Calculated properties

HSE06 on r2SCAN geometries predicts that an O vacancy with one H 4.0 Å away (charge 0; as H on metal; the missing O was bonded to 1 Ga and 3 Zn; the metals nearest to the vacant site are Zn at 1.6 Å, Zn at 1.7 Å, Zn at 1.8 Å, Zn at 3.5 Å and Zn at 3.5 Å) in amorphous phase of In-Ga-Zn-O with 1:3:6 cation stoichiometry (remark: not checked against measurements; a learned potential made the glass; this form is never the stable one in HSE06) has a standard deviation of the whole ESR pattern from In, Ga and H hyperfine splittings of 4.3 mT, a standard deviation of the whole ESR pattern from In, Ga and H hyperfine splittings (without the nucleus that adds most) of 2.1 mT and a participation ratio of the spin (as a share of a cell of about 150 atoms) of 0.041.
DFT-r2SCAN gives a Ga atom (bonded to 4 O; 3.66 Å from the defect) at an O vacancy holding one H (charge +1; as H on metal; the missing O was bonded to 3 Ga; nearest metals Ga at 1.8 Å, Ga at 2.1 Å, Ga at 2.9 Å, Ga at 3.1 Å and Ga at 3.7 Å) in non-crystalline Ga-Zn oxide of metal composition Ga:Zn = 5:1 (remark: not checked against measurements; a learned potential made the glass; includes a lasting rearrangement of the glass; without the cell's charged background, about 0.2 eV higher per unit of positive charge; with the core hole its sign may differ) an initial-state Ga 1s binding-energy shift (relative to its element's mean in the defect-free film) of -0.12 eV and an initial-state Ga 1s binding-energy shift (relative to the same atom without the defect) of -0.15 eV.
rev-vdW-DF2 predicts that NiCl2* on Al/Ni-terminated NiAl(110) precovered with 12.8 Al*/nm² (0.94 nm² cell) (remark: this method missed its lab check on clean surfaces; it may split as it lands) has an adsorption energy (negative if bound) of -4.65 eV and a change in adsorption energy from the clean surface (positive if weaker) of -1.55 eV.
DFT-r2SCAN gives a hydroxyl's O at interstitial H (charge +1) in underdense amorphous InGaZnO4 of density 4.75 g/cm³ (remark: such values missed their lab check; a learned potential made the glass; some sites aren't minima in HSE06; some sites include a lasting rearrangement of the glass) a size of the quadrupole coupling C_Q of ¹⁷O (mean over the 4 sites where it's bonded to 1 In, 1 Ga and 1 Zn) of 5.81 MHz.